Compound	Space group	Case	Functional	Remark	Result
B4 zinc oxide	-	Li_Zn–S_O complex, charge -1, atom: Zn with 3 O at 1.97 to 1.98 Å and 1 S at 2.23 Å, 2.2 Å from the defect	DFT (r2SCAN)	-	ground-state q_Bader(Zn) 1.18 e; change in Zn Bader charge relative to the perfect crystal -0.09 e
polar orthorhombic (Pca21) HfO2 with Sc on 12.5% of the cation sites and Nb on 12.5% of the cation sites	-	stress-free, one quasi-random Hf24Sc4Nb4O64 cell, uniform polarization reversal with the polar and spacer layers swapping roles	r2SCAN+rVV10	-	average anion displacement relative to the cations 0.573 Å; Z* of an anion averaged over its travel -1.96 e
free pair of neutral gallium and platinum atoms	-	lowest electronic state found, relative to the separate atoms	scalar-relativistic CCSD(T)	not checked against measurements	interaction potential at an internuclear distance of 0.9 Å 298.9 eV
isolated Al adatom on Al(111) with 0.25 ML of In substituted into the surface layer	-	-	transition-state theory on PBEsol with r2SCAN+rVV10's prefactor	not checked against measurements; the added element's arrangement is assumed	adatom hop rate per path along the easy diffusion direction at 25 °C 58000 s⁻¹; adatom hop rate per path along the easy diffusion direction at 100 °C 2e+06 s⁻¹; adatom hop rate per path along the easy diffusion direction at 250 °C 1.1e+08 s⁻¹; adatom hop rate per path along the easy diffusion direction at 400 °C 1e+09 s⁻¹
H-transfer step from adsorbed CHNH2 to the Ru(10-15) surface, CHNH2* → CHNH* + H*	-	-	optB88-vdW//rev-vdW-DF2	the same calculation in rev-vdW-DF2 missed its lab check	energy barrier for the surface reaction from the adsorbed initial state 0.80 eV
ZnInGaO4	R3m	Co on Zn's site, in the growth that favours it most, with chemical potentials relative to the elements of 0 eV for Co and -0.85 eV for Zn	r2SCAN with HSE06 band edges	not converged with the cell's size; the defect may not keep this charge in a larger cell; an unsure finite-size correction; not checked against measurements	defect formation energy at the valence band maximum (q = +3) -2.42 eV
clean Si0.75Ge0.25(001)-2×1	-	band of the Si-Si stretch of SiH bonded to two Cl and Si (mixed with the motion of the slab's own bonds; symmetric Si-Cl stretch of Cl bonded to Si; one mode per cell) at the reacting site after the step SiH2Cl2(g) → SiHCl2* + H* (at the two atoms of one dimer (bare Si and bare Si)), 2.4 nm² cell	rev-vdW-DF2	not checked against measurements; the product may have lower forms	per-cell infrared absorption intensity for light polarized normal to the surface 6.7 km/mol
the reactant complex of the gas-phase ligand exchange Nb((CH3)3CN)(N(CH3)2)3 + BH3 → NbH((CH3)3CN)(N(CH3)2)2 + BH2N(CH3)2	-	singlet	PBE0-D3(BJ)//ωB97X-D3(BJ)	not checked against measurements	H_rel (298 K, separated reactants as zero) -173.3 kJ mol⁻¹
gas-phase ligand exchange Rh(hfac)(CO)2 + AlH3 → RhH(CO)2 + AlH2(hfac)	-	hfac: hexafluoroacetylacetonate	transition-state theory with Eckart tunneling on r2SCAN-D4//ωB97X-D3(BJ)	not checked against measurements; in ωB97M-V at 300 °C it's limited by collisions, so only an upper bound; overstated, as the saddle lies below the reactants; the pair may be trapped as a complex	log10 k at 100 °C (high-pressure limit, k in cm³ molecule⁻¹ s⁻¹) -9.4; log10 k at 200 °C (high-pressure limit, k in cm³ molecule⁻¹ s⁻¹) -9.3; log10 k at 300 °C (high-pressure limit, k in cm³ molecule⁻¹ s⁻¹) -9.3; log10 k at 400 °C (high-pressure limit, k in cm³ molecule⁻¹ s⁻¹) -9.2
(001)-oriented TiO2/GeO2 superlattice in the rutile structure	-	3 and 1 cation planes in turn, stress-free, space group Amm2, the ideal rutile cell's axes a ≤ b	DFT (PBEsol)	not checked against measurements; the cell is polar, so this may be a frozen ferroelectric's response; undoped rutile TiO2 comes out much too soft	ionic polarisation (point-charge model, formal valences) 16.9 μC cm⁻²
gaseous TMCTS	-	name: 2,4,6,8-tetramethylcyclotetrasiloxane	ωB97M-V//ωB97X-D3(BJ)	-	oxygen 2p content of the orbital vacated by vertical electron removal 34 %; carbon 2p content of the orbital vacated by vertical electron removal 29 %; hydrogen 1s content of the orbital vacated by vertical electron removal 25 %; silicon 3p content of the orbital vacated by vertical electron removal 6 %; RMS radius of the orbital vacated by vertical ionization 2.7 Å
amorphous oxide with a metal composition of In:Ga:Zn = 1:1:4	-	Ga atom (bonded to 4 O at 1.81 to 1.87 Å) (the higher in coupling of 2 such), defect-free, quenched sample 3	HSE06 on r2SCAN geometries	such values missed their lab check; a learned potential made the glass	C_Q(⁷¹Ga) -10.3 MHz
a-GaZnO (Ga:Zn = 1:5)	-	Ga atom (bonded to 4 O; 2.80 Å from the defect) at interstitial H (charge +1; as a hydroxyl; nearest metals Zn at 2.4 Å, Zn at 2.5 Å, Zn at 2.5 Å, Zn at 2.6 Å and Zn at 2.6 Å)	DFT (r2SCAN)	not checked against measurements; a learned potential made the glass; without the cell's charged background, about 0.2 eV higher per unit of positive charge; with the core hole its sign may differ	initial-state Ga 1s core-level binding energy shift relative to the Ga average in the defect-free film 0.00 eV; change in the atom's initial-state Ga 1s binding energy on introducing the defect -0.03 eV
a-SiO2 slab with 4.1 surface OH per nm²	-	reaction O-H* + Hf(NMe2)4 → O-Hf(NMe2)3* + HNMe2 (Hf(NMe2)4 = tetrakis(dimethylamido)hafnium) at a full inhibitor layer of trimethoxy(propyl)silane (bound by Si(nPr)(OMe)3 + H* → SiC5H13O2* + CH4O; 2.8 per nm²), less one molecule per cell,, 1.45 nm² cell	r2SCAN+rVV10	one patch of a glass that a learned potential made; the slab has a lower form	TS bond length of the reacting H–N pair 1.22 Å; TS bond length of the reacting Hf–O pair 3.58 Å; TS bond length of the reacting O–H pair 1.27 Å; TS bond length of the reacting Hf–N pair 2.18 Å
Ta(NMe2)5 adsorbed on amorphous Al2O3 with 7.2 OH per nm²	-	coverage 0.45 per nm², intact	HSE06-D3//r2SCAN+rVV10	not checked against measurements; partly dissociated, with a bond stretched by over 18%; one small patch, and a learned potential made the glass; the surface is metastable, as it has a lower form; at best metastable, as a reacted form is lower in r2SCAN+rVV10; a bond of the surface opens	electronic adsorption energy ΔE_ads, exothermic negative -1.63 eV
Al6Re	Cmcm	v_Al, site of multiplicity 8 and symmetry m..	r2SCAN + dilute-defect thermodynamics	this method missed its lab check on diffusion in compounds	Arrhenius formation energy at 300 °C at exact stoichiometry 1.25 eV; effective formation energy at 300 °C with 0.2 at.% excess Al 1.42 eV; effective formation energy at 300 °C with 0.2 at.% excess Re 0.97 eV